Computed values

## CdMn3Se2Te2 in R3m, rhombohedral
r²SCAN+rVV10 results
remark: not the ground state; doubtful: it includes the strain energy of another functional's geometry
energy of formation: -0.65 eV/atom